Ag2PbMnCl6 in R-3, (11-20) surface, 13.3 Å film; DFT-PBEsol; net moment: 0.5 μB per atom
hafnium titanium nitride (Hf₆TiN₇) in #148, neutral Ti-on-Hf antisite, 28-site supercell, all Δμ = 0 relative to the elemental phases; DFT-HSE06 (remark: doubtful: it includes the strain energy of another functional's geometry); defect formation energy: 0.0 eV
Ta₃Au₂ intermetallic in #139; HSE03; density of states within about 0.2 eV of the Fermi level: 0.506 states/eV per atom
MgSc₂In intermetallic in #47; vdW-DF-cx (remark: doubtful: it includes the strain energy of another functional's geometry); energy of formation: -0.3 eV per atom
YTlSeTe in #187; r2SCAN+rVV10; energy of formation: -1.4 eV per atom
Mg₇AlPt₄ intermetallic in #74, far configuration; CHGNet 0.3.0 (machine-learned potential) (remark: doubtful: the cell, or its vacuum, may be too small for this result); interaction energy of the pair (negative for attraction): 0.101 eV
zirconium nickel silicide (ZrNi₂Si₂) in #139; vdW-DF-C09; density of states within about 0.4 eV of the Fermi level: 0.615 states/eV per atom
barium tantalum titanium oxide (Ba₃Ta₂TiO₉) in #164; SG4; volume: 13 Å³ per atom
Hf2Mn3Ge in R-3m, neutral Hf vacancy, 24-atom cell; TM (remark: doubtful); density of states within about 0.4 eV of the Fermi level: 1.074 states/eV per atom
VIrCoAl intermetallic in #216; DFT-PBEsol; volume: 13 Å³ per atom
ordered AlP₀.₈Sb₀.₂ in #82; r2SCAN+rVV10 (remark: doubtful); mean electron mass: 0.32 electron masses
Hf₇Nb₁₃MoW₇C₂₁ in #146; r2SCAN+SOC; density of states within about 0.4 eV of the Fermi level: 0.310 states/eV per atom
FeCu2Co2Pt4 in Cm; DFT-PBEsol; net moment: 0.9 μB per atom
In₂Ga₃P₄Sb in #1, neutral In vacancy (site 1 of 2), supercell size: 30 atoms; DFT-PBEsol (remark: doubtful); net spin moment of the cell: 0.250 μB; largest spin moment on one atom: 0.081 μB
LaCo2BP in I4mm, neutral B-on-P antisite, 25-atom cell, from the pure elements; r2SCAN-L (remark: doubtful: it includes the strain energy of another functional's geometry); defect formation energy: 1.5 eV
Ta₂CrMn₃ intermetallic in #166, vanadium dopant on a Ta site, site fraction 1/8; PBEsol+DMFT; largest lasting moment of a d shell in the paramagnet: 0.858 μB; largest instantaneous moment of a d shell: 2.193 μB